Simulation summary

slab model of the tetragonal HfO2 (001) surface (P42/nmc, free-standing, 3 cation layers), indices defined for lattice constants 3.6, 3.6, 5.2 Å, nothing adsorbed, not allowed to lower its symmetry by one-shot HSE06 on r²SCAN+rVV10 orbitals and geometries (remark: not checked against measurements; keeps its phase only while its symmetry is held) → surface formation energy (mean of both faces) 1.29 J m-2, energy measured from that of the bulk P21/c monoclinic structure 838.5 meV per cation
free-standing (011) slab of monoclinic (P21/c) ZrO2 with 8 cation layers, 38 Å² surface cell, 1 × (one O swapped for 2 Cl) on each of the top and bottom faces by r²SCAN on r²SCAN+rVV10 geometries (remark: not checked against measurements) → surface formation energy (mean of both faces, relative to the crystal and free HCl and H2O at 0 K) 0.47 J m-2, E − E_ref (ref.: bulk monoclinic P21/c with isolated HCl and H2O at 0 K) 139.7 meV per cation, reaction energy relative to the bare film per O replaced by 2 Cl, consuming HCl and releasing H2O (negative if favorable) -2.645 eV, absolute vacuum-level difference between the two surfaces 0.00 eV
substrate-free Hf0.5Zr0.5O2 film 4 cation layers thick, cut parallel to the (010) plane of the antipolar Pbca crystal, pristine surface, alternating planes of hafnium and zirconium, indexed using lattice parameters 10.0, 5.2 and 5.1 Å by one-shot HSE06 on r²SCAN+rVV10 orbitals and geometries (remark: not checked against measurements) → surface formation energy (mean of both faces) 1.61 J m-2, energy measured from that of the bulk P21/c monoclinic structure 691.8 meV per cation, energy of the uncleaved crystal above the bulk monoclinic phase (space group P21/c) 54.8 meV per cation